Calculated properties

Task: estimate the r²SCAN with semicore states result for a Ga atom (bonded to 4 O at 1.81 to 1.89 Å) in amorphous In-Ga-Zn oxide (In:Ga:Zn = 2:1:2) (defect-free, quenched sample 1) (remark: such values missed their lab check; a learned potential made the glass).
Answer: ⁷¹Ga QCC (C_Q) 13.5 MHz